DFT results

formula, case, theory, remark, result
amorphous Al2O3 with 7.2 OH per nm², "reaction O-H* + Si2H6 → O-SiH2(SiH3)* + H2, 1.11 nm² cell", r2SCAN+rVV10, this method missed its lab check on barriers; includes a surface proton's move; one patch of a glass that a learned potential made; the slab has a lower form, transition-state energy relative to the adsorbed state 1.06 eV
amorphous SiO2 with 4.1 OH per nm², "etch step (*O)2Si(OH)2 + H2O(g) → (*O)Si(OH)3 + *OH (H2O breaking the Si-O back bond; once the site has reacted with 1 H2O), at the Si that starts bonded to O at 1.62, O at 1.63, O at 1.63 and O at 1.64 Å, whose 1.63 Å bond breaks, 1.45 nm² cell", RPBE//r2SCAN+rVV10, "r2SCAN+rVV10 missed its lab check on barriers; a higher saddle may lie on the way; one patch of a glass that a learned potential made; one site of one small amorphous model; the surface is metastable, as it has a lower form", ΔE‡ relative to the adsorbed reactants 1.72 eV; TS energy relative to isolated reactants 1.36 eV; reverse barrier 1.64 eV